PW91 run on LiAg3Cl4 (Pm-3m) finished: energy of mixing ΔE_mix (reference states: LiCl and AgCl, both in space group Fm3̄m) = 19.80 meV atom⁻¹